Calculated properties

At the r2SCAN+rVV10 level, Cd2P2Se6 (space group R-3) shows a density ρ of 5.09 g/cc, a decomposition energy (negative if stable) of -88 meV/atom and an atomisation energy per atom of 3.01 eV atom⁻¹. Experiment gives it a density of 5.2 g/cm³ (rhombohedral, calculated from X-ray cell). According to DFT-r2SCAN, NaNbWB6 (space group R3m) has an electron-phonon resistivity at 300 K of 16.0 uOhm cm.